crystal & symmetry & system & functional & remark & on-site force constant of Na along the softest direction [eV/Å²] & intermediate principal on-site spring constant k$_{mid}$ of sodium [eV/Å²] & Na self-force constant along the stiffest principal axis [eV/Å²] \\
\hline
zincblende BP & F-43m & substitutional sodium on the boron site ($\mathrm{Na_{B}}$), q = +1, S = 1/2, Na displaced from the lattice site & r2SCAN & rough, as its spin state depends on the k-points; rough, as an atom is too loosely held to be harmonic; its structure depends on the supercell's size & 1.6 & 10.6 & 12.2 \\